Formula	Space group	System	Method	Remark	Result
Zr2Nb3C2N3	I4mm	biaxially strained by +3% in the (100) plane, cell otherwise fixed	PET-MAD-S 1.6 (machine-learned potential)	-	strain energy 34.00 meV atom⁻¹; mean in-plane normal stress in the tension-positive convention 14.87 GPa
TiGeO4	P-42_1m	biaxially strained by -2.25% in the (001) plane, cell otherwise fixed	DFT (r2SCAN)	-	strain energy 18.34 meV atom⁻¹; mean in-plane normal stress in the tension-positive convention -13.24 GPa
Sr3Fe2O5	Immm	ε_biax = -1% in the (001) plane	DFT-PBEsol	doubtful	strain energy 2.118 meV atom⁻¹
HfSn3S8	-	atomically thin sheet, biaxial strain ε∥ = +1%	DFT-PBEsol	-	strain energy 1.914 meV atom⁻¹; mean in-plane 2D stress (positive = tensile) 0.842 N/m
PbSnTe2	Pmma	+0.5% biaxial strain in the (001) plane	optB88-vdW	-	strain energy 0.298 meV atom⁻¹; mean in-plane normal stress in the tension-positive convention 0.291 GPa
AgO4I	I-42m	ε_biax = -1% in the (001) plane	MACE-MPA-0+D3(BJ) (machine-learned potential)	doubtful: it relaxed to a cell whose proportions differ from the given one's by over 8%	strain energy 0.129 meV atom⁻¹; mean in-plane normal stress in the tension-positive convention -0.144 GPa
ordered WSe1.5Te0.5	P3m1	biaxially strained by +3% in the (0001) plane, cell otherwise fixed	rev-vdW-DF2	-	strain energy 23.71 meV atom⁻¹; mean in-plane normal stress in the tension-positive convention 5.557 GPa
β-NiS	-	ε_biax = -2% in the (0001) plane	PET-MAD-S 1.6 (machine-learned potential)	-	strain energy 7.426 meV atom⁻¹; mean in-plane normal stress in the tension-positive convention -4.612 GPa
ordered Ge0.5Sn2.5N4	Pm	sheared by +4.5% between the [001] and [010] axes	PET-OMat-S (machine-learned potential)	-	strain energy 2.475 meV atom⁻¹; shear component of the stress tensor 1.370 GPa
Sc2InGaO6	R3	ε_biax = -0.75% in the (10-10) plane	MACE-MPA-0 (machine-learned potential)	-	strain energy 1.101 meV atom⁻¹; mean in-plane normal stress in the tension-positive convention -1.992 GPa
In2GaAlSb4	P-4m2	+3% [001] uniaxial strain, lateral dimensions fixed	DFT-PBEsol	-	strain energy 5.604 meV atom⁻¹; uniaxial normal stress (compression negative) 1.934 GPa
cubic perovskite CsPbF3	-	+0.5% uniaxial strain parallel to [111]	DFT (LDA)	-	strain energy 0.076 meV atom⁻¹; uniaxial normal stress (compression negative) 0.137 GPa
HfZr2TiN4	Pmm2	+1.5% [100] uniaxial strain, lateral dimensions fixed	PET-MAD-S 1.6 (machine-learned potential)	-	strain energy 2.996 meV atom⁻¹; uniaxial normal stress (compression negative) 5.515 GPa
V5B2Si	I4/mcm	+2% uniaxial strain parallel to [001]	MACE-MPA-0 (machine-learned potential)	-	strain energy 4.422 meV atom⁻¹; uniaxial normal stress (compression negative) 6.124 GPa
Ti2C	Fd-3m	-1.6% biaxial strain in the (110) plane	GFN1-xTB (tight binding)	-	strain energy 5.893 meV atom⁻¹; mean in-plane normal stress in the tension-positive convention -5.189 GPa
α-quartz GeO2	P3221	+2% biaxial strain in the (0001) plane	SevenNet-0 (machine-learned potential)	-	strain energy 2.096 meV atom⁻¹; mean in-plane normal stress in the tension-positive convention 1.139 GPa
Ta2WMoC4	Amm2	+3% biaxial strain in the (010) plane, other dimensions held	DFT (r2SCAN)	doubtful	strain energy 45.57 meV atom⁻¹
HfSnS2Se2	Pm	ε_biax = +1.6% in the (100) plane	vdW-DF	-	strain energy 3.061 meV atom⁻¹; mean in-plane normal stress in the tension-positive convention 0.891 GPa
ZrSi4GeN8	I-4	-1.6% biaxial strain in the (001) plane	GFN1-xTB (tight binding)	-	strain energy 3.220 meV atom⁻¹; mean in-plane normal stress in the tension-positive convention -2.881 GPa
ordered Sn0.0625Si0.4375Ge0.5	Pm	ε_biax = -2% in the (100) plane	PET-OMat-S (machine-learned potential)	-	strain energy 8.641 meV atom⁻¹; mean in-plane normal stress in the tension-positive convention -3.021 GPa
Na2MgGeO4	C2/m	biaxially strained by +3% in the (001) plane, cell otherwise fixed	PET-OMAD-S (machine-learned potential)	-	strain energy 14.21 meV atom⁻¹; mean in-plane normal stress in the tension-positive convention 6.783 GPa
As2Se3	C2/m	ε_biax = +2% in the (100) plane	PBE+D3(BJ)	-	strain energy 5.619 meV atom⁻¹; mean in-plane normal stress in the tension-positive convention 1.892 GPa
Sc2In3GaN6	Cm	ε_biax = +1.2% in the (001) plane	DFT-PBEsol	-	strain energy 3.317 meV atom⁻¹; mean in-plane normal stress in the tension-positive convention 3.866 GPa
SrHfC3N6	R3	sheared by +0.75% between the [0001] and [1-100] axes	PET-OMAD-S (machine-learned potential)	-	strain energy 0.063 meV atom⁻¹; shear component of the stress tensor 0.174 GPa
LaVO3	R-3c	+4.5% shear strain between [11-20] and [1-100]	MACE-MPA-0 (machine-learned potential)	doubtful: the cells may differ in a second way, such as a distortion that only some of them made, so their differences needn't come from the stated change	strain energy 1.735 meV atom⁻¹; shear component of the stress tensor 2.380 GPa
TaNbN2	P-6	+1.5% biaxial strain in the (0001) plane	PET-MAD-S 1.6 (machine-learned potential)	-	strain energy 9.892 meV atom⁻¹; mean in-plane normal stress in the tension-positive convention 9.039 GPa
CsPbCl3	R3m	biaxially strained by +1% in the (0001) plane, cell otherwise fixed	DFT-PBEsol	-	strain energy 0.934 meV atom⁻¹; mean in-plane normal stress in the tension-positive convention 0.510 GPa
YSc2InN4	R-3m	ε_biax = -1% in the (10-10) plane	PET-OMAD-S+D3(BJ) (machine-learned potential)	-	strain energy 3.210 meV atom⁻¹; mean in-plane normal stress in the tension-positive convention -4.316 GPa
In3As2Sb	P1	+2.25% biaxial strain in the (010) plane	DFT (LDA)	-	strain energy 9.681 meV atom⁻¹; mean in-plane normal stress in the tension-positive convention 2.278 GPa
Al2InN3	Cmc2_1	ε_biax = -1.5% in the (001) plane	DFT-PBE	-	strain energy 6.503 meV atom⁻¹; mean in-plane normal stress in the tension-positive convention -5.838 GPa
In2GeSiO7	Cm	ε_biax = -3% in the (001) plane	MACE-MPA-0 (machine-learned potential)	-	strain energy 11.47 meV atom⁻¹; mean in-plane normal stress in the tension-positive convention -4.663 GPa
zinc blende AlAs	-	sheared by +6.75% between the [110] and [001] axes	PET-OMat-S (machine-learned potential)	-	strain energy 17.63 meV atom⁻¹; shear component of the stress tensor 3.551 GPa